crystal	space group	case	theory	remark	workfunction [eV]
SrMgZn	P4/nmm	(100) surface, 9.0 Å film	r2SCAN	-	2.9
WNbS3Se	-	Se-site Br (BrSe) in a sheet, 1 in 6	r2SCAN+SOC	doubtful	5.9
RhAuGa3	C2/m	(110) surface, 13.1 Å film	HISS	-	4.7
MnPdAl2	P4/mmm	(110) surface, 8.0 Å film	PBEsol	-	4.8
AgRu5Y6	-	slab model of the (001) surface, about 7 Å thick ({110} on the underlying cubic axes), with Rh for the outermost Ru	HSE06	-	3.5
MoZrGe	Pnma	(001) surface, 4.1 Å film	vdW-DF2	-	4.0
CuAl2-type iron digermanide	-	(100) surface, 11.6 Å film	HSE06	-	4.8
YScIrZn	-	(110) film, about 10 Å thick, with Hf for the outermost Sc	PBEsol	-	3.5
Au6Pd3Mn2	C2/m	(001) surface, 9.8 Å film	optPBE-vdW	-	5.1
Ga2In3As3Sb2	Imm2	(010) surface, 6.5 Å film	PBEsol	doubtful	4.5
CuAgSr	-	slab model of the (11-20) surface, about 11 Å thick, with Cd for the outermost Ag	BLYP	-	2.4
Co3IrNb2	P63/mmc	(10-10) surface, 8.2 Å film	r2SCAN	-	4.2
InZrSeS	R3m	(11-20) surface, 3.6 Å film	r2SCAN+SOC	-	4.3
Ni2Y3Si2	Immm	(010) surface, 10.1 Å film	PBEsol	-	3.7
Ni6PdFe3	P21/m	(010) surface, 8.1 Å film	PBEsol	-	5.1
Mn2CaNP	-	slab model of the (100) surface, about 7 Å thick (on the ordered crystal's own axes), with Ni for the outermost Mn	PBEsol	-	4.1